Calculated properties

At the DFT (r2SCAN) level, Rb$_3$LuGe$_3$O$_9$ in P6$_3$/mmc, no. 194 shows a crystallographic density D$_x$ of 4.35 g/cm³ and an atomization energy per atom of 4.94 eV atom⁻¹. At the r2SCAN+rVV10 level, KH in P63/mmc shows a crystallographic density D$_x$ of 1.51 g/cm³, an energy above the lowest-energy combination of other phases of 32 meV atom⁻¹ and an atomization energy per atom of 1.91 eV atom⁻¹. In the lab, KH (B1, Fm-3m) shows a density of 1.43 g/cm³. In the lab, KH (Fm-3m) shows a cohesive energy of 88 kcal/mol (atomization energy per formula unit).